DFT results

GFN1-xTB (tight binding) predicts that InGa5N6 (R3, rhombohedral) (+0.8% (11-20) biaxial strain) has a volume of 13.7 A^3/atom.